First-principles data

- single Ni atom on freestanding pristine monolayer 1T-PtSe2: RPBE on r2SCAN+rVV10 geometries (remark: not checked against measurements; may not be converged) barrier to pass through the sheet from where it lands 1.27 eV
- PSG with a 1:8 P:Si atomic ratio (modeled as Si32P4O74), one NH3 molecule, bottleneck in one glass model, ring made of 8 Si, 1 P and 9 O atoms, centred 1.62 Å from the nearest unperturbed host atom, closest guest–host contact N–Si at 1.88 Å: transition-state theory on r2SCAN+rVV10 (remark: not checked against measurements; the glass is a bond-switching model; may hold only below about 10^3 Pa; a lower path may be missing; uncertain by an order of magnitude or more; a real film may be far more permeable) log10 of the permeability in mol/(m s Pa) (that cell's, dilute gas, 25 °C) -24.1
- bare Ru(0001), reaction RuO4 → RuO3* + O* at a full inhibitor layer of butylphosphonic acid (bound by BuPO3H2 → PC4H10O3* + ½ H2; 5.7 per nm²), 1.57 nm² cell, gas at 10 Pa: transition-state theory on rev-vdW-DF2//r2SCAN+rVV10 (remark: not checked against measurements; each molecule is taken to wait as the bound ion; from a constrained structure, not a true saddle; includes a rearrangement of the surface; other bonds change too; the adsorbed precursor is ionized, so this holds only at about one per cell; the inhibitors move aside, over an unknown barrier; the reference layer relaxed to a lower form; the top may be a constrained point on the way into the layer; with estimated vibrations) log10 of the net rate per site in s⁻¹, ignoring competing reactions (150 °C) -21.5, log10 of the net rate per site in s⁻¹, ignoring competing reactions (250 °C) -17.2, log10 of the net rate per site in s⁻¹, ignoring competing reactions (350 °C) -14.3
- isolated slab with 5 metal-atom layers built from bulk ferroelectric Pca21 HfO2 in the (010) orientation, c as the polar axis, unpassivated: r2SCAN+rVV10 (remark: not checked against measurements; it may have no barrier to the lower form; only metastable) mean bond length of O bound to 2 cations (at the face with the lower vacuum level) 2.03 Å, mean Bader charge of O bound to 2 cations (at the face with the lower vacuum level) -1.27 e, mean bond length of O bound to 3 cations (at the face with the lower vacuum level) 2.07 Å, mean Bader charge of O bound to 3 cations (at the face with the lower vacuum level) -1.30 e, mean bond length of O bound to 4 cations (at the face with the lower vacuum level) 2.24 Å, mean Bader charge of O bound to 4 cations (at the face with the lower vacuum level) -1.36 e
- surface reaction AlHBr2* → AlBr2* + H* on the Al-terminated γ-TiAl(110) surface: harmonic transition-state theory on rev-vdW-DF2 (remark: this method missed its lab check on barriers) log10 of the forward rate constant in s⁻¹ (200 °C) 12.2, log10 of the forward rate constant in s⁻¹ (300 °C) 12.3, log10 of the forward rate constant in s⁻¹ (400 °C) 12.5, log10 of the backward rate constant in s⁻¹ (300 °C, per site at unit coverages) 8.0, log10 of the reaction probability per collision from the gas (300 °C) 0.0
- isolated slab with 8 metal-atom layers built from bulk ferroelectric Pca21 ZrO2 in the (011) orientation, c as the polar axis, uptake of 1 HCl per surface in a 38 Å² cell: PBEsol on r2SCAN+rVV10 geometries (remark: not checked against measurements; includes the effect of the field from its faces' net charge; it may have no barrier to the lower form; only metastable) excess energy per surface area (mean of both faces, relative to the crystal and free HCl at 0 K) 0.683 J/m², energy relative to the bulk monoclinic (P21/c) phase and free HCl at 0 K 253.9 meV per cation
- wurtzite AlN in P63mc, interstitial C, charge 0, spin 1, about Cs symmetry, nucleus: N with 1 C at 1.31 Å and 2 Al at 1.81 to 1.86 Å, 1.31 Å from the atom with the most spin: r2SCAN on HSE06 geometries (remark: the ground state is unsure; in a test radical the isotropic part was over 25% off the all-electron value) isotropic ¹⁴N hyperfine coupling a 16.6 MHz, axial ¹⁴N hyperfine coupling b (A∥ = a + 2b) 9.24 MHz
- unimolecular decomposition of the free BCl2(O2CH) cation to Cl + BCl(O2CH)⁺: ωB97M-V//ωB97X-D3(BJ) (remark: not checked against measurements) dissociation energy at 0 K 1.31 eV